Within PBEsol ΔSCF on r2SCAN+rVV10 geometries, a Si atom (bonded to N and 3 C) of intact adsorbed SiMe3(NMe2) on pristine am-InGaZnO₄ surface (coverage = 0.86/nm2) (remark: not checked against measurements; one small patch, and a learned potential made the glass) is found to have a core-level Si 2p3/2 binding-energy shift (relative to Si bonded to N and 3 C in gaseous SiMe3(NMe2)) of 0.79 eV.